Calculated properties

Task: estimate the r2SCAN+D3(BJ) result for trigonal Pt2TeSeS2 (P3m1, #156) (2/2 superlattice).
Answer: enthalpy of formation -0.43 eV atom⁻¹

Q: What does evGW0@r2SCAN give for GeSeS (#59) (4/4 superlattice)?
A: The photon energy at which the absorption coefficient reaches 10 μm⁻¹ is 4.003 eV, the R(589 nm) is 20.24 %, the RI at 589 nm is 2.632, the extinction coefficient at 589 nm is 0.085, the RI at 193 nm is 2.941 and the extinction coefficient at 193 nm is 2.056.